r²SCAN+rVV10 gives ordered Ni2Ge0.5Sn0.5 [No. 187] (at 7.5 GPa) a density of states within about 0.2 eV of the Fermi energy of 0.564 states/eV per atom.

PBE predicts that ScNi2 [Fd-3m] has a density of states within about 0.2 eV of the Fermi energy of 0.762 states/eV per atom.

PBE predicts that D03 Fe3Ga has a density of states within about 0.2 eV of the Fermi energy of 0.942 states/eV per atom, a mean magnitude of the group velocity on the Fermi surface of 2.522 10⁵ m/s, a degree of spin polarisation around EF of -45.27 % and a largest local magnetic moment (spin contribution) of 2.393 Bohr magnetons. Experiment gives it an ordered moment of 2.18 μB (for Fe, 298 K, site D).

PBE gives hexagonal YPdAl ((11-20) plane strained biaxially by -3%, remaining dimensions unchanged) a density of states within about 0.2 eV of the Fermi energy of 0.698 states/eV per atom, a strain energy per atom of 26.45 meV atom⁻¹ and a mean in-plane normal stress in the tension-positive convention of -7.447 GPa.

PBEsol gives nickel monosulfide (NiS) [No. 129] (at 2 GPa) (remark: doubtful) a density of states within about 0.2 eV of the Fermi energy of 1.058 states/eV per atom.

LDA (VWN) predicts that TiVC2 [No. 166] (+2.25% [1-100]/[0001] shear strain) has a density of states within about 0.2 eV of the Fermi energy of 0.422 states/eV per atom and a mean magnitude of the group velocity on the Fermi surface of 4.014 10⁵ m/s.

r²SCAN predicts that TaHfN [P4/nmm] has a density of states within about 0.2 eV of the Fermi energy of 0.418 states/eV per atom.

r²SCAN gives Zr5Al2C3 [No. 166] a density of states within about 0.2 eV of the Fermi energy of 0.271 states/eV per atom.

SCAN gives ordered Nb0.5Ta0.5Si [No. 25] (-3% uniaxial strain parallel to [001]) a density of states within about 0.2 eV of the Fermi energy of 0.365 states/eV per atom and a mean magnitude of the group velocity on the Fermi surface of 7.366 10⁵ m/s.

PBEsol predicts that MnRh2Ge [No. 225] (lattice parameters set to MnCo2Ge values) has a density of states within about 0.2 eV of the Fermi energy of 0.524 states/eV per atom, a mean magnitude of the group velocity on the Fermi surface of 3.641 10⁵ m/s, a degree of spin polarisation around EF of -15.22 % and a largest local magnetic moment (spin contribution) of 3.400 Bohr magnetons.

PBE predicts that PbH4 [No. 63] has a density of states within about 0.2 eV of the Fermi energy of 0.147 states/eV per atom.

r²SCAN gives Ba2ZrFeO6 [No. 225] a density of states within about 0.2 eV of the Fermi energy of 0.158 states/eV per atom, a degree of spin polarisation around EF of 100 % and a largest local magnetic moment (spin contribution) of 3.476 Bohr magnetons.

LDA+SOC predicts that HfTaC2 [No. 123] has a density of states within about 0.2 eV of the Fermi energy of 0.279 states/eV per atom and a mean magnitude of the group velocity on the Fermi surface of 7.629 10⁵ m/s.

r²SCAN predicts that hcp cadmium metal [No. 194] (+2.25% uniaxial strain parallel to [11-20]) has a density of states within about 0.2 eV of the Fermi energy of 0.281 states/eV per atom, a mean magnitude of the group velocity on the Fermi surface of 11.91 10⁵ m/s, a strain energy per atom of 1.007 meV atom⁻¹ and a σ (uniaxial, tension positive) of 1.430 GPa.

SCAN predicts that δ-WN [P-6m2] (-1.5% biaxial strain in the (11-20) plane) has a density of states within about 0.2 eV of the Fermi energy of 0.461 states/eV per atom, a mean magnitude of the group velocity on the Fermi surface of 7.652 10⁵ m/s, a strain energy per atom of 12.12 meV atom⁻¹ and a mean in-plane normal stress in the tension-positive convention of -12.96 GPa.

r²SCAN predicts that α-ZrSi [Pnma] (-2.4% biaxial strain in the (001) plane) has a density of states within about 0.2 eV of the Fermi energy of 0.253 states/eV per atom, a strain energy per atom of 21.95 meV atom⁻¹ and a mean in-plane normal stress in the tension-positive convention of -8.614 GPa.

PBE+D3(BJ) gives CuSnO2 [No. 99] a density of states within about 0.2 eV of the Fermi energy of 0.439 states/eV per atom and a mean magnitude of the group velocity on the Fermi surface of 3.260 10⁵ m/s.

PW91 predicts that PbSi5 [P3m1] has a density of states within about 0.2 eV of the Fermi energy of 0.141 states/eV per atom.

optB88-vdW predicts that ZnSbBiO [No. 129] (at 3 GPa) has a density of states within about 0.2 eV of the Fermi energy of 0.290 states/eV per atom.

revPBE predicts that a two-dimensional (2D) nanosheet of Hf3VSe8 (biaxial in-plane strain ε = -0.8%) (remark: doubtful: the average over energy may be far from the value at the Fermi level itself, and can even change the other way) has a density of states within about 0.2 eV of the Fermi energy of 0.445 states/eV per atom.

r²SCAN predicts that Zr5C3Si2 [R-3m] (at 12 GPa) (remark: doubtful: the average over energy may be far from the value at the Fermi level itself, and can even change the other way) has a density of states within about 0.2 eV of the Fermi energy of 0.294 states/eV per atom.

WC predicts that Os4HgPb [No. 187] has a density of states within about 0.2 eV of the Fermi energy of 1.531 states/eV per atom, a degree of spin polarisation around EF of 1.81 % and a largest local magnetic moment (spin contribution) of 0.107 Bohr magnetons.

TPSS predicts that ordered W0.5Mo0.5 [No. 166] has a density of states within about 0.2 eV of the Fermi energy of 0.764 states/eV per atom.

PBE+rVV10L gives TaVCN [No. 25] (+0.75% uniaxial strain parallel to [100]) a density of states within about 0.2 eV of the Fermi energy of 0.674 states/eV per atom.

GFN1-xTB (tight binding) predicts that ordered Sn0.125Ge0.875 [No. 8] (at 0.5 GPa) has a density of states within about 0.2 eV of the Fermi energy of 0.025 states/eV per atom.

PBEsol gives lanthanum monotelluride (LaTe) [No. 186] (remark: doubtful: it relaxed to a cell whose proportions differ from the given one's by over 8%) a density of states within about 0.2 eV of the Fermi energy of 1.722 states/eV per atom, a mean magnitude of the group velocity on the Fermi surface of 1.794 10⁵ m/s and an energy difference ΔE vs. the rock salt (B1) structure of 666.2 meV atom⁻¹.

BLYP gives L10 NiFe [No. 123] a density of states within about 0.2 eV of the Fermi energy of 0.648 states/eV per atom, a mean magnitude of the group velocity on the Fermi surface of 4.693 10⁵ m/s, a degree of spin polarisation around EF of -54.00 % and a largest local magnetic moment (spin contribution) of 2.726 Bohr magnetons. As measured, Fe0.5Ni0.5 (alloy, Fm-3m) has an ordered moment of 2.6 μB (for Fe, neutron diffraction and magnetometry).

PBE gives FePb2 [No. 136] a density of states within about 0.2 eV of the Fermi energy of 1.074 states/eV per atom, a degree of spin polarisation around EF of -59.29 % and a largest local magnetic moment (spin contribution) of 1.651 Bohr magnetons.

revPBE predicts that Li2AgP [P63/mmc] (at 3 GPa) has a density of states within about 0.2 eV of the Fermi energy of 0.066 states/eV per atom.

PBE gives monoclinic titanium monoxide a density of states within about 0.2 eV of the Fermi energy of 0.359 states/eV per atom.

LDA predicts that Ru3Pt [No. 25] has a density of states within about 0.2 eV of the Fermi energy of 1.085 states/eV per atom and a mean magnitude of the group velocity on the Fermi surface of 3.873 10⁵ m/s.

LDA predicts that GeScSbTe4 [No. 160] ((0001) plane strained biaxially by +1.6%, remaining dimensions unchanged) (remark: doubtful) has a density of states within about 0.2 eV of the Fermi energy of 0.071 states/eV per atom.